Calculated properties

Within optB86b-vdW, a bilayer of MoSiGeN4 (N-Ge-N-Mo-N-Si-N from the bottom) on MoSi2N4 sliding from AbBcBbA BcCaCcB to AbBcBbA CaAbAaC stacking (site order bottom to top, uppercase = anion, coherently strained layers) (remark: not checked against measurements) is found to have an a-axis lattice constant of 2.927 angstrom, a change in the electrostatic potential rise from the vacuum below to the vacuum above of -219.9 mV, a 2D ferroelectric polarization (half the magnitude of the out-of-plane dipole change per area on switching) of 0.974 pC/m and a peak interlayer shear stress (out of AbBcBbA BcCaCcB stacking) of 558 MPa.

The reaction O(surface) + Cl2(g) → 2 Cl(surface) + 1/2 O2(g) on hexagonal La2O3(0001) surface, bare to begin with, after 0.8 O per nm² were each replaced by 2 Cl (in-plane supercell area: 1.20 nm2) was studied in HSE06//r2SCAN+rVV10 (remark: not checked against measurements), where its avg. reaction energy, zero to current coverage equals -1.88 eV.

Fe on V's site in V2AlC [P63/mmc] was studied in PBEsol on r2SCAN geometries, where its Fe site moment, m(Fe) equals 1.08 Bohr magnetons.

Within DFT-r2SCAN, an O vacancy with added F near the interface of Al2O3 on the (0001) face of 4H-SiC (0.8 Å deep in amorphous Al2O3 measured from interface 1, Al2O3 on the (0001) Si face of 4H-SiC) (remark: one site in one model; shallow levels aren't counted; includes a wider rearrangement of the stack) is found to have a most stable defect charge state at the valence-band edge of 4H-SiC of 1 e and a q at EF = E_CBM (4H-SiC) of -1 e.

An ordered alloy formed by replacing 1 out of every 16 W atoms with Sb in tungsten [Im-3m] (neutral W15Sb supercell, space group Pm-3m, uniaxial tension along [100], transverse stresses relaxed) was studied in DFT-r2SCAN, where its volume strain εV in tension at ε = 15% equals 4.3 % and its volume strain εV in tension at ε = 17.5% equals 4.4 %.

Within DD-r2SCAN, Sn on Ga's site next to a vacancy of Ga in zinc-blende GaAs [F-43m] (in its lowest form at each charge) is found to have a relaxation volume for q = -2, EF at the VBM of -4.3 Å³, a ΔV_rel (q = -2, EF = EC) of -40.8 Å³, a lowest (most negative or least positive) strain derivative of the formation energy among defect orientations, (001) biaxial tension, charge state -2, Fermi level at the valence band maximum of 21 meV/%, a max. slope of formation energy vs. (001) biaxial tensile strain across orientational variants of the defect, q = -2, EF = VBM of 28 meV/%, a minimum ∂E_form/∂ε over orientations, uniaxial tension along [110] with lateral relaxation, charge state -2, Fermi level at Ev of 6 meV/% and a maximum strain derivative of the defect formation energy over orientations, uniaxial tension along [110], charge state -2, Fermi level at the VBM of 16 meV/%.

Rh(CH2CHCHCH2)(ads) → Rh(CH2CHCHCH)(ads) + H(ads) on the Rh(100) surface was studied in harmonic transition-state theory on rev-vdW-DF2 (remark: this method missed its lab check on barriers), where its log10 of the forward rate constant in s⁻¹ at 200 °C equals 9.4, its log10 of the forward rate constant in s⁻¹ at 300 °C equals 10.1, its log10 of the forward rate constant in s⁻¹ at 400 °C equals 10.5 and its base-10 logarithm of the per-site reverse rate constant in s⁻¹ at 300 °C and unit coverages equals 8.0.

gaseous Ni(NH2)2 (name: diamidonickel) was studied in binary-encounter-Bethe (BEB) theory on G0W0 levels//ωB97X-D3(BJ) (remark: not checked against measurements), where its peak electron-impact total ionization cross section (TICS) equals 9.78 Å² and its electron energy E_max at peak ionization cross section equals 88 eV.

Within rev-vdW-DF2 on r2SCAN+rVV10 geometries, one Si atom on a free-standing trigonal-prismatic (1H) WSe2 monolayer with one missing Se in each face at the closest possible spacing (remark: r2SCAN+rVV10 missed the one such barrier measured; bonds of the sheet break open; only between two bound sites, not for getting free; leaving the opening costs more; partly strain, at r2SCAN+rVV10's lattice constant) is found to have a barrier to cross the sheet from the site where it first adsorbs of 1.75 eV.

one Cs atom on free-standing monolayer 1H-WSe2 with O in place of one Se of the upper face (where it lands from above) was studied in r2SCAN+rVV10 (remark: this method missed its lab check), where its z coordinate relative to the sheet's mid-plane equals 3.87 angstrom.

Within rev-vdW-DF2, Cl abstraction from adsorbed SiCl2N(C(CH3)(NCH3))(CH3), giving SiClN(C(CH3)(NCH3))(CH3)* and Cl*, on Ni/Si-terminated NiSi(010) (axes b < a < c) (remark: this method missed its lab check) is found to have a transition-state energy relative to the adsorbed reactant of 0.11 eV.

one Xe atom on a free-standing graphene sheet with the six carbons of one ring removed was studied in rev-vdW-DF2 on r2SCAN+rVV10 geometries (remark: r2SCAN+rVV10 missed its lab check on the few such cases measured; partly strain, at r2SCAN+rVV10's lattice constant), where its ETS − E_sheet − E_gas for permeation equals 0.16 eV and its energy barrier Eb for crossing the membrane from the physisorption well equals 0.32 eV.

Within DFT-r2SCAN, a Cl interstitial defect (Cl_i) in Ti2AlN [P63/mmc] (energetically preferred site, Cl with 2 Ti and 3 Al neighbors) is found to have a Cl Bader charge of -1.35 e and a Cl Bader volume of 18.7 Å³.

A W atom (bonded to 1 C at 2.03 Å, 1 O at 2.55 Å and 9 W at 2.65 to 3.19 Å; bonded to the added C; in the electrode's outer plane) at C on O's site (1.5 Å outside the electrode's outer plane) in a stack of monoclinic HfO2(010) sandwiched between W(110) electrodes with 5.6 additional O atoms/nm² was studied in PBEsol ΔSCF on r2SCAN geometries (remark: atoms' shifts narrowly missed their lab check; one small model of the interface), where its W 4f7/2 XPS peak position in binding energy (EF = 0, calibrated to one measured peak) equals 31.02 eV, its W 4f core-electron binding energy (CEBE) minus its mean inside the electrode without the defect equals -0.12 eV, its ΔE_init(W 4f) relative to the mean binding energy inside the electrode of the defect-free cell equals 0.00 eV and its screening term of ΔBE(W 4f) vs. avg. BE inside the electrode without the defect equals -0.12 eV.

Within DFT-r2SCAN, an O atom (bonded to 4 In; 2.78 Å from the defect) at an O vacancy holding two H (charge +2; as one H on metal and a hydroxyl; the missing O was bonded to 3 In; nearest metals In at 2.0 Å, In at 2.1 Å, In at 2.3 Å, Zn at 3.4 Å and In at 3.6 Å) in amorphous InZnO_x (In/Zn = 5/1) (remark: not checked against measurements; a learned potential made the glass; without the cell's charged background, about 0.2 eV higher per unit of positive charge; with the core hole its sign may differ) is found to have an initial-state O 1s core-level shift (CLS) from the mean O binding energy in the defect-free film of 0.49 eV and an O 1s binding energy shift in the initial-state approximation, relative to the same atom without the defect of 0.60 eV.

Within DD-PBE0 on HSE06 geometries, an Al dopant on a Si site adjacent to a Mg dopant on a Si site (Al_Si–Mg_Si) in 4H-silicon carbide (4H polytype, charge 0, spin 3/2, on the hexagonal site of Si and the quasi-cubic site of Si, about Cs symmetry, nucleus: Mg with 4 C at 2.10 to 2.13 Å, part of the defect, 2.1 Å from the atom with the most spin) is found to have an e²qQ/h for ²⁵Mg of 1.85 MHz and a local spin population from Voronoi analysis of 0.152 electrons.